DFT results

Calculations on Hg(In) in bixbyite indium oxide (space group Ia3̄) (charge 0, spin 1/2, on the In site with 6 O at a mean 2.19 Å, about C2 symmetry, nucleus: In with 6 O at 2.16 to 2.19 Å, 2.19 Å from the atom with the most spin, mean of 2 alike) with DFT-HSE06 (remark: the isotropic part lacks core polarization) yield a smallest-magnitude principal value of the ¹¹⁵In hyperfine tensor of -40.2 MHz, a principal ¹¹⁵In hyperfine coupling constant of intermediate magnitude of -44.3 MHz and a largest-magnitude principal value of the ¹¹⁵In hyperfine tensor of -44.9 MHz.

Calculations on As(In) in indium phosphide (InP) (charge +1, spin 1/2, about Td symmetry, nucleus: In with 4 P at 2.55 to 2.56 Å, 6.47 Å from the atom with the most spin, mean of 12 alike) with DFT-HSE06 (remark: the isotropic part lacks core polarization) yield a smallest-magnitude principal value of the ¹¹⁵In hyperfine tensor of -2.36 MHz, a principal ¹¹⁵In hyperfine coupling constant of intermediate magnitude of -2.38 MHz and a largest-magnitude principal value of the ¹¹⁵In hyperfine tensor of -2.85 MHz.